HSE06+rVV10 on r2SCAN+rVV10 geometries run on Sc/h-BN free-standing monolayer with a pentagon-heptagon grain boundary, tilt angle 21.8°, homoelemental N-N bonds (one Sc atom) (remark: not checked against measurements; a trap on the path costs more to leave; from below, a trap on the path costs more to leave; the highest hop lies on one face, not in the crossing) finished: Ea for penetration of the sheet from above, from the landing site = 0.45 eV, Ea for penetration of the sheet from below, from the landing site = 0.63 eV
rev-vdW-DF2 on r2SCAN+rVV10 geometries run on single Cs atom on S-deficient freestanding monolayer 1T-HfS2, one S atom removed from the top surface (remark: not checked against measurements; may not be converged) finished: Ea for penetration of the sheet from above, from the landing site = 5.74 eV, Ea for penetration of the sheet from below, from the landing site = 5.69 eV
rev-vdW-DF2 on r2SCAN+rVV10 geometries run on Sr single atom on free-standing 1H-phase MoS2 monolayer with one Nb dopant occupying one Mo site (remark: not checked against measurements) finished: energy barrier for passing through the monolayer from the landing site = 9.21 eV
rev-vdW-DF2 on r2SCAN+rVV10 geometries run on isolated Cd atom on defective free-standing ML InSe (one V_Se, upper face) (remark: not checked against measurements) finished: Ea for penetration of the sheet from above, from the landing site = 1.29 eV, Ea for penetration of the sheet from below, from the landing site = 1.18 eV
HSE06-D3(BJ) on r2SCAN+rVV10 geometries run on one S atom on free-standing monolayer h-BN with a four-atom hole (one B and its three neighbours) (remark: r2SCAN+rVV10 missed the one such barrier measured; bonds of the sheet break open; only between two bound sites, not for getting free; leaving the opening costs more; partly strain, at r2SCAN+rVV10's lattice constant) finished: energy barrier for passing through the sheet from the landing site = 0.35 eV
r2SCAN+rVV10 run on one Sc atom on free-standing monolayer 1T-HfSe2 with two Se vacancies, one in each face and as close as they can be (remark: not checked against measurements; may not be converged; the empty opening is metastable) finished: energy barrier for passing through the monolayer from the landing site = 1.40 eV
rev-vdW-DF2 on r2SCAN+rVV10 geometries run on single Sc atom on S-deficient freestanding monolayer 1T-TiS2, one S atom removed from the top surface (remark: not checked against measurements; a trap on the path costs more to leave) finished: Ea for penetration of the sheet from above, from the landing site = 1.41 eV, Ea for penetration of the sheet from below, from the landing site = 1.74 eV
HSE06-D3(BJ) on r2SCAN+rVV10 geometries run on one Cl atom on free-standing graphene with one O_4V_2 centre (a divacancy whose 4 rim atoms are O) (remark: r2SCAN+rVV10 missed the one such barrier measured; bonds of the sheet break open; the atom probably desorbs more easily than it passes; partly strain, at r2SCAN+rVV10's lattice constant) finished: energy barrier for passing through the sheet from the landing site = 2.68 eV
HSE06-D3(BJ) on r2SCAN+rVV10 geometries run on one F atom on free-standing graphene with a four-atom hole (one C and its three neighbours) whose 6 rim atoms each carry one H (remark: r2SCAN+rVV10 missed the one such barrier measured; only between two bound sites, not for getting free; leaving the opening costs more; partly strain, at r2SCAN+rVV10's lattice constant) finished: energy barrier for passing through the sheet from the landing site = 0.89 eV, barrier to pass through the sheet from its deepest site = 1.03 eV
HSE06+rVV10 on r2SCAN+rVV10 geometries run on one Sr atom on free-standing monolayer 1H-MoTe2 with one Mo vacancy (remark: not checked against measurements; a trap on the path costs more to leave; leaving the opening costs more) finished: energy barrier for passing through the monolayer from the landing site = 1.12 eV
RPBE on r2SCAN+rVV10 geometries run on one Cr atom on free-standing pristine monolayer 1H-WSe2, at 4% biaxial tension (remark: not checked against measurements; the top is a crossing of two electronic states) finished: energy barrier for passing through the monolayer from the landing site = 0.55 eV, penetration barrier through the sheet from the most stable site = 1.03 eV
RPBE on r2SCAN+rVV10 geometries run on one Y atom on free-standing monolayer 1H-MoTe2 with one Te vacancy in the upper face (remark: not checked against measurements; from below, a trap on the path costs more to leave; the highest hop lies on one face, not in the crossing) finished: Ea for penetration of the sheet from above, from the landing site = 3.41 eV, Ea for penetration of the sheet from below, from the landing site = 0.11 eV
HSE06+rVV10 on r2SCAN+rVV10 geometries run on Sr adatom on free-standing 1H-MoSe2 monolayer with a MoSe_3 vacancy cut from the upper face, one Mo removed with three of its Se neighbours (remark: not checked against measurements; leaving the opening costs more) finished: Ea for penetration of the sheet from above, from the landing site = 0.85 eV, Ea for penetration of the sheet from below, from the landing site = 1.08 eV, penetration barrier through the sheet from the most stable site = 1.26 eV
rev-vdW-DF2 on r2SCAN+rVV10 geometries run on Ta single atom on free-standing 1L 1H-MoS2 with an opposite-face S divacancy at minimum separation, at 2% biaxial tensile strain (remark: not checked against measurements; leaving the opening costs more) finished: energy barrier for passing through the monolayer from the landing site = 2.59 eV
RPBE-D3(0) on r2SCAN+rVV10 geometries run on one B atom on free-standing monolayer h-BN with a six-atom hole (one ring) whose 6 rim atoms each carry one H (remark: r2SCAN+rVV10 missed the one such barrier measured; bonds of the sheet break open; a trap on the path costs more to leave; changing places with one of the sheet's atoms may be far easier; partly strain, at r2SCAN+rVV10's lattice constant) finished: energy barrier for passing through the sheet from the landing site = 0.99 eV
HSE06-D3(BJ) on r2SCAN+rVV10 geometries run on one Si atom on free-standing graphene with a divacancy rebuilt as three pentagons and three heptagons (remark: r2SCAN+rVV10 missed the one such barrier measured; bonds of the sheet break open; partly strain, at r2SCAN+rVV10's lattice constant) finished: energy barrier for passing through the sheet from the landing site = 3.54 eV, ΔE from the free atom to the saddle point for through-sheet diffusion = 0.14 eV, energy relative to an adatom on the pristine sheet, at the transition state for passing through = 0.68 eV